DFT results

Task: estimate the DFT-r2SCAN result for K2Np3VO12 (C2/m).
Answer: electron effective mass 2.70 m_e

Q: What does r2SCAN+rVV10 give for 1T-TiS2 (P-3m1)?
A: The calculated band gap is 0.13 eV.
As measured, TiS2 (P-3m1) has a band gap of 0.3 eV (CdI2 type, single crystal).

Q: What does r2SCAN+rVV10 give for C16H30Si2 (P-1)?
A: The electron density of states mass is 15 m_e, the effective density of conduction states at 300 K is 1.5e+21 per cm³, the distance to the next conduction band is 0.52 eV, the hole mass is 5.6 m_e, the hole density of states mass is 4.9 m_e and the effective density of valence states at 300 K is 2.7e+20 per cm³.

Task: estimate the r2SCAN+rVV10 result for RbGdCuTe₃ (Cmcm).
Answer: volume 32.7 Å³/atom

Task: estimate the DFT-r2SCAN result for Mg5MnAu6 (Immm).
Answer: largest spin moment within a sphere 4.24 μB

Task: estimate the r2SCAN+rVV10 result for CsAgTeS₃ (P2₁/c).
Answer: elastic constant (C44) 13.8 GPa, elastic constant (C55) 12.0 GPa, elastic constant (C66) 13.1 GPa, elastic constant (C15) -5.5 GPa, elastic constant (C25) 1.0 GPa and elastic constant (C35) 2.7 GPa

Task: estimate the r2SCAN+rVV10 result for SnGe₃S₄ (Pm).
Answer: gap slope with pressure -61.6 meV/GPa, calculated gap slope with log volume 1.70 eV, calculated least direct gap slope with log volume 0.99 eV and hydrostatic bulk modulus 27.7 GPa

Task: estimate the DFT-r2SCAN result for CrFe3Rh4 (P4/mmm).
Answer: electrons per atom (filled shells, Cr 3d) 4.9, band centre from the Fermi level (filled shells, Cr 3d) -2.00 eV, electrons per atom (filled shells, Fe 3d) 6.4, band centre from the Fermi level (filled shells, Fe 3d) -4.00 eV, electrons per atom (filled shells, Rh 4d) 8.4 and band centre from the Fermi level (filled shells, Rh 4d) -3.14 eV